compound; symmetry; functional; result
monoclinic ordered Sc₂Se₀.₅S₂.₅; C2/m; r2SCAN; bulk modulus B 57 GPa
CaAgAuAl2; Imm2; r2SCAN; Fermi-level DOS including spin-orbit effects 0.45 per eV per atom